Calculated properties

r2SCAN+rVV10 gives Bi2 La1 Y1 (space group No. 166) a bulk modulus of 56 GPa.
r2SCAN meta-GGA predicts that Ba1 Ge1 O3 (space group No. 2) has a bulk modulus of 50 GPa.
r2SCAN meta-GGA predicts that YbSn (space group P4/mmm) has a bulk modulus of 51 GPa.
r2SCAN meta-GGA gives Al4 Ni15 Sn1 (space group No. 123) a bulk modulus of 198 GPa.
r2SCAN meta-GGA gives YNi3Zn2 (space group Cmmm) a bulk modulus of 134 GPa.
r2SCAN meta-GGA gives TiFe5Al4 (space group P4/mmm) a bulk modulus of 139 GPa.
r2SCAN+U predicts that Mn7CrO16 (space group P2/m) has a bulk modulus of 112 GPa.
r2SCAN meta-GGA predicts that Cu1 Zn2 Zr1 (space group No. 63) has a bulk modulus of 126 GPa.
r2SCAN meta-GGA predicts that Ag3 Cu1 Hf2 (space group No. 99) has a bulk modulus of 134 GPa.
r2SCAN meta-GGA gives Cu1 Ni1 Sc1 Si2 (space group No. 119) a bulk modulus of 145 GPa.
r2SCAN meta-GGA predicts that Al1 Au4 Zn5 (space group No. 12) has a bulk modulus of 121 GPa.
r2SCAN meta-GGA predicts that Nb1 Pd5 Pt6 (space group No. 71) has a bulk modulus of 232 GPa.
r2SCAN meta-GGA gives Ga9 Pt2 Tm3 (space group No. 71) a bulk modulus of 102 GPa.
r2SCAN meta-GGA predicts that BaCa4Au5 (space group P4/mmm) has a bulk modulus of 51 GPa.
r2SCAN meta-GGA predicts that TiFeGe (space group Pnma) has a bulk modulus of 142 GPa.
r2SCAN meta-GGA gives Bi1 Ga2 Pd9 (space group No. 123) a bulk modulus of 164 GPa.
r2SCAN meta-GGA predicts that Cr1 In2 Mg1 Rh4 (space group No. 123) has a bulk modulus of 166 GPa.
r2SCAN meta-GGA predicts that Ag2 Sn4 Y3 (space group No. 12) has a bulk modulus of 72 GPa.
r2SCAN meta-GGA gives Co3 Ti4 W1 (space group No. 123) a bulk modulus of 168 GPa.
r2SCAN meta-GGA predicts that Al5 Ni1 Zr1 (space group No. 123) has a bulk modulus of 117 GPa.
r2SCAN meta-GGA gives Mn4AlSiC2 (space group P-6m2) a bulk modulus of 183 GPa.
r2SCAN meta-GGA gives Ge2 Nb1 (space group No. 139) a bulk modulus of 152 GPa.
r2SCAN meta-GGA predicts that Al6 Ir5 (space group No. 71) has a bulk modulus of 215 GPa.
r2SCAN meta-GGA gives CaZn11Ge (space group C2/m) a bulk modulus of 75 GPa.